{"compound": "HfGe₂", "space_group": "Cmcm", "system": "(131) face", "method": "r²SCAN", "surface formation energy [J m-2]": 1.20}
{"compound": "Y₅Pb₄", "space_group": "Cmce", "system": "(110) face", "method": "r²SCAN", "surface formation energy [J m-2]": 1.07}
{"compound": "ErPO4", "space_group": "I41/amd", "system": "(310) surface", "method": "r²SCAN", "surface formation energy [J m-2]": 1.00}
{"compound": "Pb₅Te₇", "space_group": "C2/m", "system": "(111̄) face", "method": "r²SCAN+rVV10", "remark": "perhaps lowered by a distortion", "surface formation energy [J m-2]": 0.25}
{"compound": "Ni₅InAl₄", "space_group": "P4/mmm", "system": "(001) face, without spin polarization", "method": "r²SCAN", "surface formation energy [J m-2]": 1.46}
{"compound": "Ta₂CrRe", "space_group": "Fm3̄m", "system": "(221) face", "method": "r²SCAN", "surface formation energy [J m-2]": 3.04}
{"compound": "WMo", "space_group": "Cmmm", "system": "(130) face", "method": "PBEsol", "surface formation energy [J m-2]": 3.66}
{"compound": "Mg(IO₃)₂", "space_group": "P2₁", "system": "(011) face", "method": "r²SCAN", "surface formation energy [J m-2]": 0.44}
{"compound": "Mn2FeSi", "space_group": "F-43m", "system": "(110) surface", "method": "PBEsol", "surface formation energy [J m-2]": 3.03}
{"compound": "Cs₆K₇", "space_group": "P6₃/mmc", "system": "(112̄1) face", "method": "r²SCAN+rVV10", "surface formation energy [J m-2]": 0.13}
{"compound": "Y₆C₂N", "space_group": "C2/m", "system": "(201̄) face", "method": "LDA", "surface formation energy [J m-2]": 0.91}
{"compound": "InRe₄C₁₄O₁₄I₃", "space_group": "P1̄", "system": "(010) face", "method": "r²SCAN+rVV10", "surface formation energy [J m-2]": 0.06}
{"compound": "ThWSi2", "space_group": "Pnma", "system": "(110) surface", "method": "LDA", "surface formation energy [J m-2]": 1.89}
{"compound": "Ba₃SnN", "space_group": "P6₃/mmc", "system": "(112̄0) face", "method": "r²SCAN", "surface formation energy [J m-2]": 0.49}
{"compound": "Ni25Si9", "space_group": "P-3", "system": "(11-20) surface, no spin", "method": "r²SCAN", "surface formation energy [J m-2]": 2.31}
{"compound": "AgZnInSe3", "space_group": "Cm", "system": "(010) surface", "method": "r²SCAN+rVV10", "surface formation energy [J m-2]": 0.46}
{"compound": "TaPd₆Zn", "space_group": "P4/mmm", "system": "(113) face", "method": "r²SCAN", "surface formation energy [J m-2]": 1.82}
{"compound": "Ta₄Nb₂W₃", "space_group": "P3̄m1", "system": "(011̄3) face", "method": "r²SCAN", "surface formation energy [J m-2]": 2.77}
{"compound": "LaVO₄", "space_group": "I4₁/a", "system": "(001) face", "method": "r²SCAN", "surface formation energy [J m-2]": 0.73}
{"compound": "Li2HgSnSe4", "space_group": "Pc", "system": "(032) surface", "method": "r²SCAN+rVV10", "surface formation energy [J m-2]": 0.39}
{"compound": "Tl2PbBi", "space_group": "P4mm", "system": "(001) surface", "method": "PBEsol", "surface formation energy [J m-2]": 0.27}
{"compound": "HfZr₄N", "space_group": "P6₃/mmc", "system": "(101̄3) face", "method": "r²SCAN", "surface formation energy [J m-2]": 1.90}
{"compound": "La16IrSi11", "space_group": "P-4", "system": "(210) surface", "method": "r²SCAN", "surface formation energy [J m-2]": 1.02}
{"compound": "Hg₂Cd₂ZnSe₅", "space_group": "I4̄m2", "system": "(001) face", "method": "r²SCAN+rVV10", "surface formation energy [J m-2]": 0.25}